First-principles data

S-substituted monoclinic HfO2(-111) (5.3 S/nm² on O sites, starting from the bare surface), recoil ejection of HfS from the surface, collective outward surface-normal recoil of 19.02 eV on HfS with its co-shared ligands, 3 Hf-O, 2 Hf-S and 1 S-Hf substrate bonds, Hf 1.44 Å below the highest atom, 1.31 nm² cell, 0 K, one trajectory, ejecta = kicked atoms and ligands that came along, less those that separated by r2SCAN molecular dynamics (remark: may be off, as the trajectory didn't conserve energy well) → force pulling the departing fragment back (at 111.06 fs) 3.71 eV/Å, force pulling the departing fragment back (at 135.06 fs) 3.90 eV/Å, force pulling the departing fragment back (at 168.06 fs) 3.39 eV/Å, force pulling the departing fragment back (at 216.06 fs) 0.27 eV/Å, force pulling the departing fragment back (at 274.77 fs) 0.90 eV/Å, force pulling the departing fragment back (at 334.42 fs) 1.34 eV/Å